DFT results

crystal	case	method	remark	binding energy (positive if bound) relative to interstitial F 5.4 Å into the amorphous SiO2 (Fermi level at the CBM of amorphous InGaZnO4) [eV]
oxygen vacancy with incorporated fluorine near the interface of amorphous SiO2 on amorphous InGaZnO4, model 2	1.7 Å into the amorphous SiO2 from interface 1	HSE	one site in one model; a nearby site is lower; a lower state of another sort isn't counted; not checked against measurements	3.77